Ta3MnAl2C in Fd-3m, #227 / DFT (r2SCAN) / carbon 2p occupation number per atom 3.3 / centroid of the occupied C 2p PDOS (EF = 0) -4.65 eV
Sr2MgAu2 in P4/mbm, #127 / DFT (r2SCAN) / ΔHf -0.66 eV per atom
PbPaCl6 in C2/m, #12 / r²SCAN+rVV10 / ΔHf -1.93 eV per atom
Cu3Ag in Cmcm, #63 / DFT (r2SCAN) / Im ε_inter at ħω = 0.5 eV 31 / Im ε_inter at ħω = 0.75 eV 7.2 / Im ε_inter at ħω = 1 eV 2.6 / Im ε_inter at ħω = 1.25 eV 1.2 / Im ε_inter at ħω = 1.5 eV 0.70 / Im ε_inter at ħω = 2 eV 5.8
ThCoSi3 in I4mm, #107 / DFT (r2SCAN) / Th 6d partial density of states at the Fermi level per eV per Th atom 0.30 / Th 5f partial density of states at the Fermi level per eV per Th atom 0.24 / Co 3d partial density of states at the Fermi level per eV per Co atom 0.35 / Si 3p partial density of states at the Fermi level per eV per Si atom 0.15
calcium thioaluminate (CaAl2S4) in Cccm, #66 / DFT (r2SCAN) / aluminum 3p occupation number per atom 1.6 / sulfur 3p occupation number per atom 4.9 / S 3p-band center vs. VBM (occupied states) -1.88 eV
Cs2PbNiBr6 in Fm-3m, #225 / r²SCAN+U+rVV10 shifted to the HSE06 gap / n∞ 2.06 / high-frequency dielectric constant 4.22 / n(589 nm) 2.20 / Abbe value 6.9 / absorption threshold for vertical transitions at α = 1 μm⁻¹ 2.83 eV / computed E_onset − Eg 0.13 eV
Li2Ba2NpS5 in C2/m, #12 / DFT (r2SCAN) / splitting between the top valence band and the next same-spin band 0.01 eV
GdMgAg2 in Fm-3m, #225 / DFT (r2SCAN) / density of states at the Fermi level 0.71 per eV per atom
Ti5Sn3Si in P6_3/mcm, #193 / DFT (r2SCAN) / Bader volume averaged over Ti sites 12.0 Å³ / Bader volume averaged over Sn sites 27.0 Å³ / Bader volume averaged over Si sites 19.7 Å³
Y2SnS4 in Fd-3m, #227 / r²SCAN+rVV10 / energy separation between the two highest valence bands 0.00 eV
FeNi5Pt2 in Pbam / DFT (r2SCAN) / density of states at the Fermi level with spin-orbit coupling 0.75 per eV per atom / cohesive energy per atom with spin-orbit coupling (SOC) 4.87 eV per atom